Calculated properties

compound  symmetry  case  theory  remark  result  measured
α-quartz GeO2 (0001)  P3_221  t_film = 7.7 Å  PBE  -  ionization energy 8.2 eV  -
WC-type MoN  -  -  PBEsol  -  mean density of states in a window of roughly ±0.2 eV centred on EF 0.529 states/eV per atom; average Fermi velocity 6.441 10⁵ m/s  -
CdSnSb2  R3m  -  PBE  -  formation energy from the elements 0.0 eV atom⁻¹  -
Pt (110)  -  t_film = 9.7 Å  PBE  doubtful: it includes the strain energy of another functional's geometry  E_surf 1.8 J/m^2  Pt (Fm-3m): mean surface energy 2.28 J/m² (at the melting point)
Ta3GeSi5 (001)  C2  t_film = 6.6 Å  r2SCAN  -  work function 4.2 eV  -
HfZr2Se6  -  sulfur substitutional on selenium in a sheet, on 1 of 24 sublattice sites  r²SCAN+rVV10  -  ionization energy 5.9 eV  -
h-TiAl2 (100)  -  t_film = 3.9 Å  PET-OMAD-S (machine-learned potential)  -  E_surf 1.9 J/m^2  -
FeSe  -  two-dimensional (2D) nanosheet  PBEsol  -  mean density of states in a window of roughly ±0.4 eV centred on EF 0.724 states/eV per atom  -
Hf2ZrMoPb2 (001)  Immm  t_film = 7.6 Å  PBE  -  theoretical VBM–CBM gap 0.0 eV  -
MoSe2  -  vanadium substitutional on molybdenum in a sheet, x_V = 14.3%  r2SCAN  doubtful  net spin magnetic moment per cell 0.997 Bohr magnetons; largest on-site spin moment 0.588 Bohr magnetons  -
half-Heusler NiMnSb  F-43m  (110) surface, 4.1 Å film  LDA  -  mean density of states in a window of roughly ±0.2 eV centred on EF 0.623 states/eV per atom; largest on-site spin moment 3.916 Bohr magnetons  -
IrInBi  F-43m  antimony substitutional on bismuth, on 1 of 8 sublattice sites  vdW-DF-C09  doubtful: it includes the strain energy of another functional's geometry  ΔE_sub -0.5 eV  -
BaPbSSe  R3m  -  PBE  -  cell volume per atom 32 A^3/atom  -
W2MoReSe8  Pmm2  chlorine substitutional on selenium (site 1 of 4), on 1 of 16 sublattice sites  r²SCAN+D3(BJ)  -  mean density of states in a window of roughly ±0.4 eV centred on EF 0.361 states/eV per atom  -
BiSbI6  R3  -  PBE+D3(BJ)  -  crystal density 5.495 g cm⁻³; mean NN distance 3.041 Å; lattice parameter a 7.458 Å; cell parameter along the c axis 20.56 Å; average nearest-neighbor distance around Bi (CN = 6) 3.093 Å; average nearest-neighbor distance around Sb (CN = 6) 3.036 Å  -
ordered LiTa0.5Nb0.5O3  R-3  -  MACE-MPA-0 (machine-learned potential)  -  G_VRH 95.42 GPa; Hill-averaged Young's modulus 233.7 GPa; frequency of the highest optical mode at Γ in the computed cell 883.0 cm-1; Poisson's ratio (Hill) 0.224; polycrystalline longitudinal sound velocity 6.816 km/s; transverse sound velocity vt of the polycrystalline aggregate 4.063 km/s  -
Ga2AlP2As (11-20)  P3m1  t_film = 3.9 Å  r2SCAN  -  ionization energy 5.9 eV  -
hcp Cu  P63/mmc  (10-10) surface, 13.1 Å film  PBEsol  -  mean density of states in a window of roughly ±0.2 eV centred on EF 0.356 states/eV per atom  -
Si5CGe4  Imm2  -  PBEsol  -  formation energy from the elements 0.1 eV atom⁻¹  -
PdNiGe2 (100)  Pmn2_1  t_film = 5.3 Å  PET-OMat-S (machine-learned potential)  -  E_surf 1.0 J/m^2  -
GeSn2S3Se3  Cm  sheet, 1 layer  r²SCAN+rVV10  -  electron effective mass 0.34 m_0  -
ordered TlSe0.75S0.25  Fmm2  -  PET-OMat-S (machine-learned potential)  -  frequency of the highest optical mode at Γ in the computed cell 246.3 cm-1; mixing energy relative to TlSe and TlS in the I4/mcm structure 2.310 meV atom⁻¹  -
Ga2AlNAs2  Imm2  -  PBEsol  -  lattice parameter a 3.710 Å; b-axis length 3.781 Å; cell parameter along the c axis 15.40 Å; crystal density 5.077 g cm⁻³; mean NN distance 2.215 Å; minimum distance between any two atoms 2.012 Å  -
SrIn2Al2 (100)  Imm2  t_film = 4.7 Å  PBE  -  E_surf 0.6 J/m^2  -
LaYNb2O8  C2  neutral Nb vacancy (site 2 of 2), 24-atom cell  PBE  -  theoretical maximum gap around the Fermi energy 2.612 eV; theoretical E_gap (HOMO-LUMO) 0.545 eV  -
IrNiGaBi  Pmn21  -  PBEsol  -  mean density of states in a window of roughly ±0.2 eV centred on EF 0.502 states/eV per atom  -
α-GeTe  R3m  Sb substituting for Te, 1 in 16  r²SCAN+rVV10  doubtful  theoretical maximum gap around the Fermi energy 0.412 eV  undoped GeTe (R3m): optical gap 0.8 eV (crystalline, approximate absorption edge, probably Burstein-shifted above the true gap)
Hf4Zr2Se7S5  -  sheet  r2SCAN  doubtful: it includes the strain energy of another functional's geometry  mixing energy relative to isostructural Hf2ZrS6 and Hf2ZrSe6 sheets -0.598 meV atom⁻¹  -
B11 ZrAg (100)  P4/nmm  t_film = 6.9 Å  PBEsol  -  mean NN distance 2.847 Å; slab thickness between the outermost nuclei 5.186 Å; minimum distance between any two atoms 2.836 Å  -
ordered Ge1.5Si1.5N4  R3  carbon substitutional on nitrogen (next to 3 Si), on 1 of 16 sublattice sites  PBE  -  net spin magnetic moment per cell 1 Bohr magnetons; largest on-site spin moment 0.218 Bohr magnetons  -
B4P3N  P-43m  -  PBE  -  cell volume per atom 10 A^3/atom  -
wurtzite-derived MgGeN2  -  neutral nitrogen vacancy (site 1 of 2), simulation box of 32 atoms  PBEsol  -  net spin magnetic moment per cell 1 Bohr magnetons; largest on-site spin moment 0.229 Bohr magnetons  -